According to EAM (force field), Mg2Pb (Fm-3m) (-3% uniaxial strain along [001]) (remark: without LO-TO splitting) has an ω_max(Γ) of 167 1/cm.
At the HSE06@PBE level, LaYNb2O8 (P2) (+1.5% biaxial strain in the (100) plane) shows a calculated min. direct gap of 5.649 eV.
According to rev-vdW-DF2, Ni3O4 (Fd-3m) (at 8 GPa) has a net magnetization of 0.00 μ_B/atom.
According to r²SCAN+rVV10, PbSnSSe (Amm2) (+0.8% uniaxial strain along [100]) has a hole effective mass mh* harmonically averaged over directions of 0.167 mₑ.
According to PBE, AuGaSe₂ (P3m1) (at 1 GPa) (remark: doubtful) has a unit-cell parameter c of 6.730 Å.
According to PBE+rVV10L, ZnGeAs2 (R3m) has a near-Fermi-level density of states (DOS, window half-width ≈ 0.2 eV) of 0.170 states/eV per atom, an average electron speed at the Fermi level of 4.577 10⁵ m/s and a structural energy difference relative to the I4̄2d form of 57.81 meV/atom.
According to SevenNet-l3i5 (machine-learned potential), TaMo₃ (Immm) has a ΔEf of -0.16 eV atom⁻¹.
According to PBEsol, BiScO3 (Pnma) (+1.5% uniaxial strain along [100]) has a maximum first-shell bond length around scandium of 2.134 Å and a mean transverse strain ε_trans of -0.469 %.
At the PBE level, ReMoWS9 (P3m1) shows a V/N of 27.0 Å³/atom.
At the PBE level, magnesium germanium phosphide (I4̄2d) shows a V/N of 22.5 Å³/atom.
According to PBEsol, NaLaZr₂O₆ (Imm2) (+1.2% biaxial strain in the (001) plane) has a maximum first-shell bond length around lanthanum of 2.449 Å and an out-of-plane strain normal to (001) of -0.902 %.
At the LDA level, ScAg₄ (I4/m) shows a density of states at the Fermi energy of 0.342 states/eV per atom.